| Compound | Space group | Method | Result |
|---|---|---|---|
| calcium copper gallium germanide CaCuGaGe2 | I-4m2, #119 | r2SCAN | avg. Bader vol. (Ca) 14.3 Å³; avg. Bader vol. (Cu) 16.1 Å³; avg. Bader vol. (Ga) 17.4 Å³; avg. Bader vol. (Ge) 22.8 Å³ |
| C24H24N6O8S2Zn | P-1, #2 | r2SCAN+rVV10 | stiffness matrix element C44 10.9 GPa; stiffness matrix element C55 22.4 GPa; stiffness matrix element C66 9.5 GPa; stiffness matrix element C14 -2.4 GPa; stiffness matrix element C15 6.4 GPa; stiffness matrix element C16 -2.1 GPa |